Within r²SCAN+rVV10, ZrBr4 in C2/c, no. 15 is found to have a hole effective mass along the b axis of 1.2 mₑ, a hole eff. mass (7° from a) of 1.3 mₑ and a hole effective mass m_h* at 7° from the (001) normal of 5.8 mₑ.
Within r²SCAN+rVV10, HgSiAsH in P3m1 is found to have a m_h* (ab plane) of 0.59 mₑ and a hole effective mass along c of 1.3 mₑ.
imiterite (Ag2HgS2) was studied in r2SCAN, where its effective hole mass m_h along the reciprocal axis a* equals 0.64 mₑ, its hole effective mass along the b axis equals 2.2 mₑ and its hole effective mass along c equals 2.9 mₑ.
Within r2SCAN, CsYBeF6 in P21/m, no. 11 is found to have a hole eff. mass (2° from a) of 7.6 mₑ, a hole effective mass along the b axis of 24 mₑ and a hole effective mass m_h* at 2° from the (001) normal of 38 mₑ.
Within r²SCAN+rVV10, Na2Ru(OH)6 in P-3 is found to have a m_h* (ab plane) of 14 mₑ and a hole effective mass along c of 12 mₑ.
Within r2SCAN, CsKRuF6 in Cm, no. 8 is found to have a hole effective mass along the b axis of 8.6 mₑ.
RbHoO2 in R-3m, no. 166 was studied in r2SCAN, where its m_h* (ab plane) equals 1.8 mₑ and its hole effective mass along c equals 3.4 mₑ.
RbSrPdF6 in Imma was studied in r2SCAN, where its hole effective mass along the b axis equals 1.6 mₑ.
KHSO5·H2O in C2/c, no. 15 was studied in r²SCAN+rVV10, where its hole effective mass along c equals 19 mₑ, its m_h* (∥ a) equals 27 mₑ and its hole effective mass along the b axis equals 33 mₑ.
Within r²SCAN+U+rVV10, RbTlFe2I8 in C2/m, no. 12 is found to have a hole effective mass along the b axis of 2.1 mₑ, an effective mass of holes at 9° to the bc-plane normal of 2.7 mₑ and a hole effective mass at 9 degrees from the crystallographic c direction of 7.0 mₑ.
Within r2SCAN, TbHoCF2 in P3m1, no. 156 is found to have a m_h* (ab plane) of 1.6 mₑ and a hole effective mass along c of 15 mₑ.
Within r²SCAN+rVV10, BaSe2 in C2/c, no. 15 is found to have a hole eff. mass (2° from a) of 0.81 mₑ, a hole effective mass along the b axis of 2.0 mₑ and a hole effective mass m_h* at 2° from the (001) normal of 7.9 mₑ.
Within r²SCAN+rVV10, KNaMgTe2 in I-4m2 is found to have a m_h* (ab plane) of 1.7 mₑ and a hole effective mass along c of 0.38 mₑ.
LuMn2O5 in Pbam, no. 55 was studied in r²SCAN+U, where its hole effective mass along c equals 4.3 mₑ and its m_h* (∥ a) equals 5.4 mₑ.
C13H14CdCl2N2 in P2/c, no. 13 was studied in r²SCAN+rVV10, where its hole effective mass along the b axis equals 0.89 mₑ and its m_h* (∥ a) equals 1.9 mₑ.
Within r2SCAN, Al3O3N in R-3m is found to have a m_h* (ab plane) of 1.4 mₑ and a hole effective mass along c of 3.8 mₑ.